Tl5InO4 (C2/m) | r2SCAN+rVV10 | effective electron mass at 26° to the [101] direction 0.23 m0 | electron effective mass along [010] 0.37 m0 | effective electron mass at 14° to the [10−1] direction 0.49 m0
SrSnS3 (Cmcm) | HSE06 | calculated direct band gap 1.08 eV | calculated E_g (with SOC) 1.08 eV | calculated minimum direct band gap with spin-orbit coupling 1.08 eV
Tl2Fe(SeO3)2 (C2/m) | r2SCAN+U+rVV10 shifted to the HSE06 gap | calculated absorption onset relative to the band gap 1.23 eV | direct absorption onset at α = 10 μm⁻¹ 3.67 eV | absorption coefficient at 589 nm from direct transitions 0.070 per μm | ideal solar cell efficiency η (thickness L = 0.5 μm, direct absorption) 4.4 %
Rh2NiSn (I4/mmm) | r2SCAN | ρλ product along the least favorable axis 14.9 ×10⁻¹⁶ Ω m² | spin polarisation of the current 65 %
YZnCl5 (C2/c) | r2SCAN+rVV10 | electron band mass 1.10 m0
Ba3ZnO (Pm-3m) | r2SCAN+rVV10 | normalized volume derivative of the magnetic moment, (V/M)(dM/dV) 0.52 | bulk modulus B 34.1 GPa
AgGaTe2 (R3m) | r2SCAN+rVV10 | average Ag Bader charge 0.10 e | average Ga Bader charge 0.66 e | average Te Bader charge -0.38 e
Cu3SnO4 (I-42m) | r2SCAN+U | Cu 3d contribution to N(E_F) in states per eV per Cu atom 0.34 | Sn 5s contribution to N(E_F) in states per eV per Sn atom 0.009 | Sn 5p contribution to N(E_F) in states per eV per Sn atom 0.008 | O 2p contribution to N(E_F) in states per eV per O atom 0.10
Ce6BiS12 (R-3) | r2SCAN+rVV10 | spontaneous magnetization 0.071 T | spin polarisation P(E_F) 100 %
Mo2TeSe2S (P3m1) | r2SCAN+rVV10 | Im ε_inter at ħω = 3 eV 15 | Im ε_inter at ħω = 5 eV 14
GeSi15 (P1) | HSE06 | calculated E_g (with SOC) 1.11 eV
TiCuGa (Imma) | r2SCAN | magnetization M 0.43 Bohr magnetons per atom